Task: estimate the r2SCAN result for hexagonal Nb5Ge3.
Answer: states at the Fermi level per eV per atom of its element (Nb 4d) 0.76, states at the Fermi level per eV per atom of its element (Ge 4s) 0.015 and states at the Fermi level per eV per atom of its element (Ge 4p) 0.084